Simulation summary

compound, space group, theory, E_form [eV/atom]
Ga3In3Sb2As4, No. 8, r2SCAN, -0.3